Computed values

We ran r²SCAN+rVV10 on the Sb_W defect in TaWSe4 (tantalum tungsten selenide) in P-6m2 (1 in 4) and found that its ΔE_sub is 3.64 eV.

We ran HSE06+D3(BJ) on the Nb_Sb defect (6-fold site) in YSb4Te7 in P-3m1 (1 in 12) (remark: doubtful) and found that its ΔE_sub is 0.33 eV.

When the P_Sb defect (site 3 of 3) in In2Ga2AsSb3 in Pm (1 in 12) is calculated with r²SCAN, the ΔE_sub is -0.34 eV.

We ran LDA on the Sb_Pt defect (site 2 of 2) in ZrTa2Pt2Se10 (zirconium tantalum platinum selenide) in P3m1 (1 in 6) (remark: doubtful: it includes the strain energy of another functional's geometry) and found that its ΔE_sub is 0.69 eV.

When the Pd_Ni defect (13-fold site) in Ni8N (nickel nitride) in Fm-3m (1 in 32) is calculated with PET-OMat-S (machine-learned potential), the ΔE_sub is 0.46 eV.

When the Li_Zn defect in ZnInSn intermetallic in F-43m (1 in 8) is calculated with r²SCAN+SOC (remark: doubtful: it includes the strain energy of another functional's geometry), the ΔE_sub is -0.78 eV.

We ran r²SCAN on the Er_Ca defect in scheelite-type CaMoO4 (1 in 4) (remark: doubtful: it includes the strain energy of another functional's geometry) and found that its ΔE_sub is -1.01 eV.

We ran r²SCAN on Zn substituting for Nb in Nb in Im-3m (1 in 32) and found that its ΔE_sub is 0.03 eV.

When the Si_Ga defect in Na3GaI4 (sodium gallium iodide) in I4/mmm (1 in 4) is calculated with PET-OMat-S (machine-learned potential), the ΔE_sub is 2.55 eV.

We ran SG4 on the Pt_Cu defect (site 3 of 3) in Cu2C3S3 in P-1 (1 in 8) (remark: doubtful: it includes the strain energy of another functional's geometry) and found that its ΔE_sub is 0.67 eV.

When the Se_Te defect (site 2 of 2) in ScTe (scandium telluride) in P63/mmc (1 in 16) is calculated with PET-MAD-S 1.6 (machine-learned potential), the ΔE_sub is -0.74 eV.

We ran r²SCAN on the Se_C defect in Al4CO4 in Cmc21 (1 in 6) and found that its ΔE_sub is 4.16 eV.

When Cr substituting for Sb in SnSb2Te4 in R-3m (1 in 8) is calculated with PBEsol (remark: doubtful: it includes the strain energy of another functional's geometry), the ΔE_sub is 0.32 eV.

We ran optB88-vdW on the S_As defect (site 4 of 4) in In2GaPAs2 in Pm (1 in 8) (remark: doubtful: it includes the strain energy of another functional's geometry) and found that its ΔE_sub is -0.60 eV.

When the Cd_Ga defect (4-fold site) in Sr2ZnGa3Al4 intermetallic in P-4m2 (1 in 12) is calculated with r²SCAN+SOC, the ΔE_sub is 0.50 eV.

We ran PET-OMAD-S (machine-learned potential) on the P_Te defect (4-fold site) in Nb3Sb2Te5 in I-43m (1 in 20) and found that its ΔE_sub is 0.70 eV.